DFT results

1. Ti-Nb compound TiNb3 (P4/mmm): r2SCAN meta-GGA (ρλ)_max (worst transport axis) 6.49 ×10⁻¹⁶ Ω m²
2. ζ′-Au5Sn: r2SCAN meta-GGA absorption cross section per particle volume (C_abs/V) for a small sphere immersed in water, 400 to 700 nm 20 μm²/μm³, absorption cross section per particle volume (C_abs/V) for a small sphere immersed in water, 700 to 1350 nm 2.7 μm²/μm³
3. Ca-Ag-Au compound Ca3AgAu2 (P4/mmm): r2SCAN meta-GGA (ρλ)_max (worst transport axis) 10.4 ×10⁻¹⁶ Ω m²
4. Rb2NaInSb2 (Ibam): r2SCAN + spin-orbit coupling VB spin splitting 0.00 meV, coefficient α of the SOC-induced valence-band spin splitting 0.00 eV Å, spin splitting Δ_CB 0.00 meV, spin-splitting parameter α of the conduction band 0.00 eV Å
5. NbNiAl (Imma): r2SCAN meta-GGA N(E_F) 0.53 per eV per atom
6. BaAl3Ge2 (barium aluminum germanide) (C2/m): r2SCAN meta-GGA barium 5p occupation number per atom 5.9, DOS-weighted average of E − E_F over occupied Ba 5p states -14.25 eV, aluminum 3p occupation number per atom 2.0, DOS-weighted average of E − E_F over occupied Al 3p states -4.32 eV, germanium 4s occupation number per atom 1.4, DOS-weighted average of E − E_F over occupied Ge 4s states -8.58 eV
7. PaCu4Si3 (protactinium copper silicide) (P4/mmm): r2SCAN meta-GGA hyperbolic window width 0.00 eV, average interband ε₂ between 800 and 2500 nm 27
8. V-Ni-Rh compound V2NiRh (P4/mmm): r2SCAN meta-GGA plasma frequency ω_p 5.96 eV, Fermi velocity v_F (rms) 4.30 ×10⁵ m/s, ρλ 6.37 ×10⁻¹⁶ Ω m², ħω_p,min 5.82 eV, ħω_p (max) 6.22 eV, ρλ product along the best axis 6.32 ×10⁻¹⁶ Ω m²
9. LaNi4Ga (Cmmm): r2SCAN meta-GGA (ρλ)_max (worst transport axis) 22.3 ×10⁻¹⁶ Ω m²
10. YAgP2S6 (P-31c): r2SCAN+rVV10 ΔE_f -0.83 eV per atom
11. Li2Pb3US6 (lithium lead uranium sulfide) (C2/m): r2SCAN meta-GGA electron mass parallel to the b-axis 6.7 m₀, electron effective mass at 8° from the normal to the bc plane 9.5 m₀, electron m* at 8° relative to the c axis 21 m₀
12. KCeP4O12 (P2_1/c): r2SCAN+U hull distance 0.0 meV atom⁻¹, density 3.27 g cm⁻³